First-principles data

orthorhombic Mo1 Nb1 O4 (Pmn21, orthorhombic); DFT-r2SCAN; energy of formation -2.42 eV per atom
rhombohedral BiAlO3, (0001) biaxial strain, ε = -0.75%; DFT-r2SCAN; strain normal to the (0001) plane 0.265 %
cubic Al2 Ca1 (Fd-3m, cubic), cell parameters taken from CaPd2; DFT-PBE; density of states within about 0.2 eV of the Fermi level 0.451 states/eV per atom
orthorhombic Nb1 Si4 Ti1 (Amm2, orthorhombic); DFT-r2SCAN (remark: doubtful: it includes the strain energy of another functional's geometry); energy of formation -0.47 eV per atom
Hf3Si3N8 (P31c), on the lattice of Ge3Si3N8; DFT-r2SCAN; mean electron mass 1.13 electron masses
rhombohedral Al1 In2 Lu1 O6 (R3, rhombohedral); DFT-PBEsol (remark: without LO-TO splitting); top optical phonon 628 cm⁻¹
rhombohedral magnesium germanium nitride (R3m, rhombohedral); DFT (LDA) (remark: doubtful); hole mass (harmonic mean over directions) 0.482 m_e
CdInAlO4 (Imma); DFT (LDA) (remark: doubtful); hole mass (harmonic mean over directions) 1.377 m_e
tetragonal Al1 Ga1 Ti2 (P4/mmm, tetragonal), (001) biaxial strain, ε = +2.25%; DFT (LDA); volume 15.2 Å³ per atom
tetragonal B4 Gd1 Mn4 (P42/nmc, tetragonal); PBE+U; net moment 0.20 μB per atom
trigonal Nb2 S1 Se3 (P3m1, trigonal); GFN1-xTB (tight binding); volume 16.9 Å³ per atom
MnAl2B6 (R-3m); DFT-PBE; density of states within about 0.2 eV of the Fermi level 0.342 states/eV per atom; spin polarisation near the Fermi level 81.60 %; largest spin moment on one atom 0.911 μB
hexagonal Mo1 Se4 Sn1 (P-6m2, hexagonal), (0001) biaxial strain, ε = +0.75%; DFT (LDA); volume 21.7 Å³ per atom
TaNbP2 (P-6); LAK; density of states within about 0.4 eV of the Fermi level 0.355 states/eV per atom
trigonal Al2 N3 Sc1 (P3m1, trigonal), (0001) biaxial strain, ε = +1%; PBE0; theoretical smallest direct gap 5.021 eV
rhombohedral Al1 Ga1 Sc2 Se6 (R3, rhombohedral); DFT-PBE; theoretical band gap 0.89 eV
trigonal Al1 Mo2 N6 Zr3 (P3m1, trigonal), -3% [0001] uniaxial strain; DFT-PBEsol; lattice constant a 2.992 Å; lattice constant c 16.37 Å; density 7.547 g/cm³; mean distance to the nearest neighbour 2.171 Å; shortest distance from N to its first shell of neighbours 2.038 Å; longest distance from N to its first shell of neighbours 2.273 Å
SnGe2SeTe2 (P3m1), +3.6% shear strain between [0001] and [1-100]; DFT (LDA) (remark: doubtful: the gap is so narrow that the bands may be crossed or inverted); theoretical band gap 0.14 eV
defect chalcopyrite CdGa2Te4 (I-4), +2.4% biaxial strain in the (001) plane; DFT-PBEsol; lattice constant a 6.238 Å; lattice constant c 11.49 Å; density 5.662 g/cm³; mean distance to the nearest neighbour 2.667 Å; shortest distance from Ga to its first shell of neighbours 2.641 Å; longest distance from Ga to its first shell of neighbours 2.644 Å [lab value: unstrained CdGa2Te4 (defect chalcopyrite, I-4): a = 6.093, c = 11.81 Å (298 K), density 5.9 g/cm³]
cubic Ba1 N3 Sn1 (Pm-3m, cubic), P = 6 GPa; DFT-PBE (remark: without LO-TO splitting); top optical phonon 674 cm⁻¹
tetragonal Al2 C2 Ti3 Y3 (P4mm, tetragonal), (100) biaxial strain, ε = +1.5%; DFT-r2SCAN; density of states within about 0.2 eV of the Fermi level 0.683 states/eV per atom
SrZrZn4Si4 (P4mm); DFT-PBE; volume 18.0 Å³ per atom
orthorhombic silica (Imma, orthorhombic), (100) biaxial strain, ε = -0.8%; DFT-PBE (remark: doubtful); hole mass (harmonic mean over directions) 1.911 m_e
orthorhombic Co1 Hf2 Pd2 Si4 (Imm2, orthorhombic); DFT-PBEsol; energy of formation -0.38 eV per atom